| Crystal | Symmetry | System | Method | Remark | net spin magnetization integrated over the cell [μ_B] | Largest on-site spin moment [μ_B] |
|---|---|---|---|---|---|---|
| tetragonal VZrF6 | I4/mmm, #139 | neutral vacant zirconium site, simulation box of 32 atoms | r2SCAN | doubtful: the moment doesn't fit the electron count, so bands are partly filled on this k-mesh | 1.417 | 2.135 |
| LiNbO2 | P63/mmc | Pb substituting for Nb, 1 in 8 | r2SCAN | doubtful: the moment doesn't fit the electron count, so bands are partly filled on this k-mesh | 0.875 | 0.101 |